r2SCAN gives CsMn(CN)3 in Fm-3m (evaluated at temperature T = 600 K) a wavenumber below which vibrational modes carry 90% of the heat current of 345 1/cm. r²SCAN+U gives NaCoPO4 (sodium cobalt phosphate) in P21/c (evaluated at temperature T = 300 K) a wavenumber below which vibrational modes carry 90% of the heat current of 123 1/cm.